formula & case & method & remark & nearest Si neighbour distance from the Si solute [Å] & smallest Si-Al spacing around the Si solute [Å] & Bader charge of solute Si [e] & Hirshfeld magnetic moment of the silicon solute [μ_B] & Voronoi volume V$_V$ of solute Si [Å3] \\
\hline
Si substituting for Sc at the coincidence interface of Al3Sc(111) with Si-terminated 3C-SiC(111) & most stable site, solute coverage 1 atom per 1.16 nm², 4:13 coincidence cell, 13.9° rotation, SiC strained 4.1% and 4.1% & DFT-r2SCAN & an idealized interface, with no sites tried inside the SiC & 2.35 & 2.69 & -1.10 & 0.00 & 16.4 \\